Computed values

* InGaZnO4 with an amorphous structure, Ga atom (bonded to 4 O; 3.90 Å from the defect) at an O vacancy (charge +2; the missing O was bonded to 1 In and 2 Zn; nearest metals In at 2.2 Å, Zn at 2.4 Å, Zn at 2.5 Å, Ga at 2.7 Å and Ga at 2.8 Å): DFT (r2SCAN) (remark: not checked against measurements; a learned potential made the glass; without the cell's charged background, about 0.2 eV higher per unit of positive charge; with the core hole its sign may differ) Ga 1s BE shift (initial state only) vs. mean Ga BE of the defect-free film 0.50 eV, ΔEB(Ga 1s, initial state) with respect to the same site in the defect-free cell 0.11 eV
* amorphous In-Ga oxide (In:Ga = 1:5), Ga atom (bonded to 4 O; to 5 O without the defect; 2.48 Å from the defect) at interstitial H (charge -1; as H on metal; nearest metals Ga at 1.5 Å, Ga at 2.5 Å, In at 2.5 Å, Ga at 3.0 Å and Ga at 3.2 Å): DFT (r2SCAN) (remark: not checked against measurements; a learned potential made the glass; usually not the lowest form at this charge; includes a lasting rearrangement of the glass; without the cell's charged background, about 0.2 eV higher per unit of positive charge; with the core hole its sign may differ) Ga 1s BE shift (initial state only) vs. mean Ga BE of the defect-free film -0.17 eV, ΔEB(Ga 1s, initial state) with respect to the same site in the defect-free cell -0.21 eV
* amorphous oxide with a metal composition of In:Ga:Zn = 3:1:2, Ga atom (bonded to 5 O; to 4 O without the defect; 3.71 Å from the defect) at interstitial H (charge -1; as H on metal; nearest metals In at 1.7 Å, Ga at 1.9 Å, Zn at 2.9 Å, Ga at 3.0 Å and Ga at 3.2 Å): DFT (r2SCAN) (remark: not checked against measurements; a learned potential made the glass; usually not the lowest form at this charge; without the cell's charged background, about 0.2 eV higher per unit of positive charge; with the core hole its sign may differ) Ga 1s BE shift (initial state only) vs. mean Ga BE of the defect-free film 0.05 eV, ΔEB(Ga 1s, initial state) with respect to the same site in the defect-free cell -0.31 eV
* amorphous In-Ga-Zn oxide (In:Ga:Zn = 1:4:1), Ga atom (bonded to 4 O; 3.63 Å from the defect) at an O vacancy (charge 0; the missing O was bonded to 1 In and 2 Ga; nearest metals Ga at 1.3 Å, Ga at 1.6 Å, In at 2.2 Å, In at 3.4 Å and Ga at 3.4 Å): DFT (r2SCAN) (remark: not checked against measurements; a learned potential made the glass; with the core hole its sign may differ) Ga 1s BE shift (initial state only) vs. mean Ga BE of the defect-free film 0.29 eV, ΔEB(Ga 1s, initial state) with respect to the same site in the defect-free cell 0.13 eV
* non-crystalline Ga-Zn oxide of metal composition Ga:Zn = 1:1, Ga atom (bonded to 4 O; 3.11 Å from the defect) at an O vacancy holding one H (charge +1; as H on metal; the missing O was bonded to 2 Ga and 1 Zn; nearest metals Zn at 1.9 Å, Ga at 2.1 Å, Ga at 2.2 Å, Ga at 3.2 Å and Zn at 3.2 Å): DFT (r2SCAN) (remark: not checked against measurements; a learned potential made the glass; without the cell's charged background, about 0.2 eV higher per unit of positive charge; with the core hole its sign may differ) Ga 1s BE shift (initial state only) vs. mean Ga BE of the defect-free film 0.11 eV, ΔEB(Ga 1s, initial state) with respect to the same site in the defect-free cell -0.08 eV